With HSE06, we obtain for aluminum-site scandium neighboring aluminum-site silicon in wurtzite aluminum nitride (charge 0, spin 1/2, about C1 symmetry, nucleus: Al with 4 N at 1.90 to 1.94 Å, 2.94 Å from the atom with the most spin) a quadrupole coupling eQVzz/h of ²⁷Al of -2.75 MHz, a field-gradient asymmetry η of 0.81, a net spin on the atom (in its Voronoi cell) of 0.157 electrons, a net s spin on the atom (in its PAW sphere) of 0.004 electrons, a net p spin on the atom (in its PAW sphere) of 0.022 electrons and a net d spin on the atom (in its PAW sphere) of 0.017 electrons.

With HSE06, we obtain for aluminum-site magnesium neighboring oxygen-site nitrogen in θ-alumina [C2/m] (charge +1, spin 1/2, on the O site with 3 Al at a mean 1.83 Å and the Al site with 6 O at a mean 1.93 Å, about C1 symmetry, nucleus: Al with 3 O at 1.72 to 1.76 Å and 1 N at 1.91 Å, 1.91 Å from the atom with the most spin) a quadrupole coupling eQVzz/h of ²⁷Al of 9.08 MHz, a field-gradient asymmetry η of 0.64, a net spin on the atom (in its Voronoi cell) of 0.003 electrons, a net s spin on the atom (in its PAW sphere) of -0.003 electrons, a net p spin on the atom (in its PAW sphere) of -0.003 electrons and a net d spin on the atom (in its PAW sphere) of 0.003 electrons.

Calculations on indium-site aluminum neighboring indium-site magnesium in bixbyite indium oxide [Ia-3] (charge 0, spin 1/2, on the In site with 6 O at a mean 2.18 Å and the In site with 6 O at a mean 2.19 Å, about C1 symmetry, nucleus: Al with 6 O at 1.92 to 2.02 Å, part of the defect, 1.97 Å from the atom with the most spin) with HSE06 (remark: a lower, rearranged state exists) yield a quadrupole coupling eQVzz/h of ²⁷Al of 4.53 MHz, a field-gradient asymmetry η of 0.68, a net spin on the atom (in its Voronoi cell) of -0.009 electrons, a net s spin on the atom (in its PAW sphere) of -0.003 electrons, a net p spin on the atom (in its PAW sphere) of -0.004 electrons and a net d spin on the atom (in its PAW sphere) of -0.002 electrons.